Q: What does r2SCAN give for Al2NP [Pmn21]?
A: The formation energy from the elements is -0.92 eV/atom.

Task: estimate the SCAN result for zinc aluminum boride (ZnAl2B6) [P6/mmm].
Answer: formation energy from the elements 0.04 eV/atom

Task: estimate the SevenNet-0 (machine-learned potential) result for Mg4Cu2S5O [C2/m].
Answer: formation energy from the elements -0.93 eV/atom

Q: What does r2SCAN-L give for La4Pt2Pd2As3P [Cm] (Cm order) (remark: doubtful: it includes the strain energy of another functional's geometry)?
A: The formation energy from the elements is -1.36 eV/atom.